First-principles data

## L10 FeNi (space group #123)
r²SCAN results
remark: doubtful: it includes the strain energy of another functional's geometry
total energy with respect to the CsCl structure type: -138.9 meV atom⁻¹

## MnCo (space group #123)
RPA@PBEsol results
remark: not the ground state; doubtful: it includes the strain energy of another functional's geometry
total energy with respect to the CsCl structure type: 134.7 meV atom⁻¹